Simulation summary

[DFT (r2SCAN)] Sr2Pd6As5 [I4/mmm]: volume-normalized absorption cross section of a small nanosphere in water (400–700 nm) = 22 μm²/μm³, volume-normalized absorption cross section of a small nanosphere in water (700–1350 nm) = 9.1 μm²/μm³
[DFT (r2SCAN)] tetragonal ScRh4ZnGa2 [P4/mmm, No. 123]: λ_dip (reflectance) = 620 nm, reflectance at the dip minimum = 48 %
[DFT (r2SCAN)] CaAu4Sn5 [Immm], 119Sn Mössbauer spectrum: average isomer shift relative to CaSnO3 or SnO2 = 2.26 mm/s
[DFT (r2SCAN)] tetragonal Ca2Pd4AuGa3 [P-4m2, No. 115]: ω_p = 4.63 eV, r.m.s. Fermi speed = 6.66 ×10⁵ m/s, ρλ = 15.9 ×10⁻¹⁶ Ω m², minimum plasma energy ħω_p = 4.56 eV, largest principal value of ω_p = 4.78 eV, ρ_0λ along the best axis = 15.5 ×10⁻¹⁶ Ω m²
[r²SCAN+rVV10] tetragonal Sr6Cu3P5 [P4_2mc, No. 105]: convex hull distance ΔE_hull = 123 meV/atom, cohesive energy of the solid = 3.94 eV atom⁻¹, D_calc = 3.57 g/cc
[r²SCAN+rVV10] monoclinic EuI2 [P2_1/c, No. 14]: magnitude of the Eu spin magnetic moment with spin-orbit coupling = 6.92 μB, total spin moment (SOC included) = 6.98 μB per formula unit
[DFT (r2SCAN)] hexagonal NiCu3 [P-6m2, No. 187]: ε_1 at 633 nm = -12, ε_2 at 633 nm = 17
[DFT (r2SCAN)] tetragonal SrRhN [P4_2/mmc, No. 131]: λ_dip (reflectance) = 520 nm, reflectance at the dip minimum = 33 %
[DFT (r2SCAN)] Sr2RuRhSi2 [P-4m2]: nearest-neighbour Rh–Si distance = 2.37 Å, nearest-neighbour Ru–Si distance = 2.37 Å, nearest-neighbour Sr–Si distance = 3.28 Å
[DFT (r2SCAN)] tetragonal Sc2Rh5B2Sb [P4/mbm, No. 127] (remark: metallic, and in good metals electrons carry most of the heat): B/G ratio = 2.09, speed of sound (longitudinal) = 6.13 km/s, shear sound velocity = 3.31 km/s, Debye-averaged speed of sound = 3.70 km/s, Debye temperature T_D = 458 K, minimum lattice thermal conductivity κ_min = 1.2 W/m-K
[r²SCAN+U shifted to the HSE06 gap] Ra3CoTa2O9 [P-3m1]: n_⊥c (λ = 589 nm) = 2.14, refractive index n in the crystallographic c direction at λ = 589 nm = 2.12
[r²SCAN+rVV10] Na3CuSe2 [R-3c]: conduction-band density-of-states effective mass = 0.36 m_e, CB effective density of states at 300 K = 5.3e+18 cm^-3, gap to the next-higher conduction band = 0.80 eV, m_h* = 1.7 m_e, hole density-of-states effective mass = 4.1 m_e, 300 K effective density of valence-band states N_V = 2.1e+20 cm^-3
[DFT (r2SCAN)] orthorhombic Ca3Ni6Sn5 [Immm, No. 71]: volume = 19 Å3/atom
[DFT (r2SCAN)] cubic Mg13Al14 [Im-3m, No. 229]: formation energy per atom = 0.1 eV atom⁻¹
[DFT (r2SCAN)] trigonal BaCaAu2Ga2 [P-3m1, No. 164]: electronic density of states N(E_F) with SO coupling = 0.77 per eV per atom
[DFT (r2SCAN)] monoclinic HfZrTiPd4As4 [Pm, No. 6]: magnitude of C_Q(Zr) = 13.4 MHz, highest-frequency Zr NQR line = 4.01 MHz, principal component of the electric field gradient at the titanium site = -1.20 ×10²¹ V/m², Ti-site field-gradient asymmetry parameter = 0.46, magnitude of C_Q(Ti) = 7.15 MHz, highest-frequency Ti NQR line = 1.50 MHz
[DFT (r2SCAN)] La8Ga2Al [Immm]: n(Ga 4p) per atom summed over filled states = 2.1, band center ε_4p − E_F of occupied Ga states = -1.46 eV, n(Al 3p) per atom summed over filled states = 2.0, band center ε_3p − E_F of occupied Al states = -1.42 eV
[r²SCAN + spin-orbit coupling] monoclinic CsZnInCl4 [P2_1/m, No. 11]: SOC-induced valence-band spin splitting = 0.00 meV, α (VB spin splitting) = 0.00 eV Å, CB spin splitting = 0.00 meV, spin-splitting coefficient α for conduction electrons = 0.00 eV Å
[DFT (r2SCAN)] CsIrO3 [P63/mmc]: electronic density of states N(E_F) with SO coupling = 0.53 per eV per atom
[DFT (r2SCAN)] cubic Ni7Au [Fm-3m, No. 225]: volume dependence of the magnetic moment, ∂ln m/∂ln V = 1.32, hydrostatic bulk modulus = 193 GPa
[r²SCAN + spin-orbit coupling] Ca3USc2As6 [C2/m]: SOC-induced valence-band spin splitting = 0.00 meV, α (VB spin splitting) = 0.00 eV Å, CB spin splitting = 0.00 meV, spin-splitting coefficient α for conduction electrons = 0.00 eV Å
[r²SCAN+rVV10] monoclinic C6H7Br2NO [P2_1/c, No. 14]: formation energy per atom = -0.1 eV atom⁻¹
[r²SCAN+U] monoclinic Ni2Pd3O8 [C2/m, No. 12]: dE_g/dP = 12.8 meV/GPa, calculated dE_g/d ln V = -1.74 eV, calculated dE_g^dir/d ln V = -1.54 eV, volume dependence of the magnetic moment, ∂ln m/∂ln V = 0.03, hydrostatic bulk modulus = 136 GPa
[DFT (r2SCAN)] tetragonal BaSO4 [I4_1/amd, No. 141]: dE_g/dP = 45.7 meV/GPa, calculated dE_g/d ln V = -3.23 eV, hydrostatic bulk modulus = 70.5 GPa [experimental value: BaSO4 (barite, Pnma): bulk modulus 55 GPa (298 K, adiabatic, Voigt-Reuss-Hill average)]